Calculated properties

1. rhombohedral Zr2PdAl3 (R-3m), uniaxial [1-100] strain of -1.5%: HSE06 theoretical band gap Eg 0.00 eV
2. hexagonal CuAg (P-6m2): HSE06 single-crystal elastic constant C13 64.51 GPa, single-crystal elastic constant C33 161.1 GPa, single-crystal elastic constant C44 26.68 GPa, Hill-averaged Poisson ratio 0.355, longitudinal wave velocity of the polycrystalline aggregate 3.933 km/s, transverse elastic wave velocity in the polycrystal 1.863 km/s
3. tetragonal ZrTi2TaGe2 (P4mm): PBEsol bulk modulus B0 158 GPa
4. monoclinic Bi4As2Se3O (Cm): PBEsol elastic-constant Debye temperature TD 162.0 K
5. trigonal Pt3Se4Te2 (P3m1), under 2 GPa: r²SCAN+D3(BJ) length of lattice vector a 3.842 Å, c-axis lattice parameter 14.84 Å, crystallographic density Dx 10.13 g/cm^3, average nearest-neighbor distance ⟨dNN⟩ 2.566 Å, distance from selenium to the closest atom in its first coordination shell 2.533 Å, distance from selenium to the furthest atom in its first coordination sphere 2.560 Å
6. L12 NbRu3, uniaxial [001] strain of +1%: PET-OMAD-S (machine-learned potential) (remark: without LO-TO splitting) highest-frequency Γ mode without LO–TO splitting 214 cm⁻¹
7. monoclinic In6P3SbAs2 (C2/m): PBEsol average distance from Sb to its 6 nearest neighbors 2.966 Å, average distance from As to its 6 nearest neighbors 2.857 Å
8. tetragonal CdPbSb2 (I-42d): r2SCAN average DOS within approximately ±0.2 eV of the Fermi level 0.075 states/eV per atom
9. tetragonal Ti2AlCu (P4/mmm), cell parameters taken from Ti2AlAg: optB86b-vdW+SOC net spin moment 0.00 Bohr magnetons per atom
10. rhombohedral SnGe (R-3m), under 2 GPa: r2SCAN volume strain εV -3.567 %
11. rhombohedral Hf2NiSn3 (R-3m): PBEsol+DMFT highest long-lived on-site d-electron moment in the paramagnetic (PM) phase 0.050 Bohr magnetons, max. d-shell μ_inst 0.941 Bohr magnetons, mass enhancement factor 1.057
12. hexagonal CaAuAs (P63mc): PET-OMAD-S (machine-learned potential) average volume per atom 21.8 Å3/atom